{"compound": "Ge₀.₄₆Te₀.₀₅S₀.₄₉ glass", "method": "r2SCAN+rVV10", "remark": "a learned potential made the glass; this method failed its lab check; its conductivities tend to be low", "thermal conductivity (Allen-Feldman, 100 K) [W m-1 K-1]": 0.188, "thermal conductivity (Allen-Feldman, 150 K) [W m-1 K-1]": 0.209, "thermal conductivity (Allen-Feldman, 200 K) [W m-1 K-1]": 0.219, "thermal conductivity (Allen-Feldman, 250 K) [W m-1 K-1]": 0.225, "thermal conductivity (Allen-Feldman, 400 K) [W m-1 K-1]": 0.232, "thermal conductivity (Allen-Feldman, 500 K) [W m-1 K-1]": 0.234}
{"compound": "amorphous Al55Si29Na16 oxide", "method": "r2SCAN+rVV10", "remark": "a learned potential made the glass; this method failed its lab check; its conductivities tend to be low", "thermal conductivity (Allen-Feldman, 100 K) [W m-1 K-1]": 0.463, "thermal conductivity (Allen-Feldman, 150 K) [W m-1 K-1]": 0.674, "thermal conductivity (Allen-Feldman, 200 K) [W m-1 K-1]": 0.824, "thermal conductivity (Allen-Feldman, 250 K) [W m-1 K-1]": 0.932, "thermal conductivity (Allen-Feldman, 400 K) [W m-1 K-1]": 1.11, "thermal conductivity (Allen-Feldman, 500 K) [W m-1 K-1]": 1.18}
{"compound": "Zr₀.₆₇Ti₀.₃₃O₂ glass", "method": "r2SCAN+rVV10", "remark": "a learned potential made the glass; this method failed its lab check; its conductivities tend to be low", "thermal conductivity (Allen-Feldman, 100 K) [W m-1 K-1]": 0.494, "thermal conductivity (Allen-Feldman, 150 K) [W m-1 K-1]": 0.720, "thermal conductivity (Allen-Feldman, 200 K) [W m-1 K-1]": 0.884, "thermal conductivity (Allen-Feldman, 250 K) [W m-1 K-1]": 0.999, "thermal conductivity (Allen-Feldman, 400 K) [W m-1 K-1]": 1.18, "thermal conductivity (Allen-Feldman, 500 K) [W m-1 K-1]": 1.24}
{"compound": "amorphous Zr53Ta47 oxide", "method": "r2SCAN+rVV10", "remark": "a learned potential made the glass; this method failed its lab check; its conductivities tend to be low", "thermal conductivity (Allen-Feldman, 600 K) [W m-1 K-1]": 0.990}